PET-MAD-S 1.6 (machine-learned potential) gives WO2 [I4_1/amd, tetragonal] an E − E_rutile of 144.3 meV/atom.

MACE-MPA-0 (machine-learned potential) predicts that BiO2 [Fm-3m] has an E − E_rutile of 81.72 meV/atom.

r²SCAN predicts that CaH2 [Fm-3m, cubic] (initially fluorite-type) has an E − E_rutile of -97.51 meV/atom.

PET-MAD-S 1.6 (machine-learned potential) predicts that PdF2 [Fm-3m, cubic] has an E − E_rutile of 238.1 meV/atom.

r2SCAN+D3(BJ) gives PbO2 [Fm-3m, cubic] (remark: doubtful: it includes the strain energy of another functional's geometry) an E − E_rutile of 104.4 meV/atom.